Computed values

indium monosulfide, 2D slab, under an in-plane biaxial strain of +1.6%
functional: revTPSS
CBM depth below vacuum: 4.56 eV

PbSb2Te4, 2D slab
functional: LDA
CBM depth below vacuum: 4.49 eV

Mo2SSe3, 2D slab, uniaxial Δa/a_0 = +3.2%, with a the shortest lattice vector
functional: PBEsol
remark: doubtful
CBM depth below vacuum: 3.90 eV

MoSTe, 2D slab
functional: rev-vdW-DF2
remark: doubtful
CBM depth below vacuum: 4.99 eV

gallium(II) sulfide, 2D slab
functional: PBEsol
CBM depth below vacuum: 3.84 eV

bismuth telluride, 2D slab
functional: PBE
CBM depth below vacuum: 4.51 eV

arsenic, 2D slab, under an in-plane biaxial strain of -2%
functional: PBEsol
CBM depth below vacuum: 3.98 eV

Pb2SeS, 2D slab
functional: HSEsol
CBM depth below vacuum: 2.85 eV